First-principles data

- Ni₇FeVZr₇As₈ [Pm]: DFT (r2SCAN) density 8.02 g/cm³, energy above competing phases 53 meV/atom, cohesive energy 5.22 eV/atom, states at Fermi level 0.51 per eV per atom
- B₄AsP₃(210) surface [P4̄3m]: r2SCAN+rVV10 (remark: may be polar) surface energy 2.4 J/m2
- MoRb₂O₄ [Fd3̄m]: r2SCAN+rVV10 bulk modulus 44 GPa
- Be₅MgSr₃As₆ [P31m]: r2SCANh magnetic moment 0.0 μB/atom
- Al₄Fe₃ [C2/m]: DFT (r2SCAN) root-mean-square Fermi velocity 2.08 10⁵ m/s, plasma frequency along a 1.71 eV, plasma frequency along b 1.82 eV, plasma frequency along c 1.11 eV
- Ac3GeSe2 [Immm]: DFT (r2SCAN) volume 33 Å³/atom
- InNb₈Hf₄Si₁₂Sb₈Te₄ [Cmmm]: r2SCAN+rVV10 volume 20 Å³/atom
- AlZn₂AgTe₄ [I4̄2m]: DFT (r2SCAN) binding energy of a hydrogen-like donor 17.3 meV, orbital radius of a hydrogen-like donor 40.6 Å, static permittivity that screens a point charge 10.3
- Cd₂Ir₃Sc₄ [I4/mmm]: DFT (r2SCAN) shear modulus 56 GPa, Young's modulus 143 GPa
- V₃RhS₄ [C2/m]: DFT (r2SCAN) bulk modulus 109 GPa
- Ti₁₁ScCuO₂₄ [P1̄]: r2SCAN+U magnetic moment 0.0 μB/atom
- Cu₂SiSe₂S(010) surface [Cc], slab: large: the study of adsorption in HSE06 (starting from r2SCAN's structures) (remark: at this coverage) adsorption energy of H by HSE06 0.10 eV
- DyInTe2 [R-3m]: r2SCAN+rVV10 formation energy -1.1 eV/atom
- GaCo₃Sc₂ [P6₃/mmc]: DFT (r2SCAN) (remark: the magnetic order is undecided) largest atomic moment 1.68 μB, magnetisation 0.49 T, size of the spin polarisation at Fermi level 26 %, lead of parallel spins over the best other order 2 meV per magnetic atom
- SnRh₃ [Pm3̄m]: DFT (r2SCAN) bulk modulus 223 GPa
- Fe₂GeAs [P2₁/c]: DFT (r2SCAN) density 7.80 g/cm³, energy above competing phases 71 meV/atom, cohesive energy 4.04 eV/atom, states at Fermi level 0.38 per eV per atom